Simulation summary

[ensemble Monte Carlo (on r2SCAN's valleys corrected by HSE06)] 2H-SiC [P63mc, hexagonal], bands: hse06, direction: fastest, kelvin: 300, field: 100, length: 50 (remark: with couplings borrowed from higher states): mean velocity of electrons over their first 50 nm at 100 kV/cm = 2.20 10⁷ cm/s, electron mobility along the field by Monte Carlo = 4000 cm²/(V s)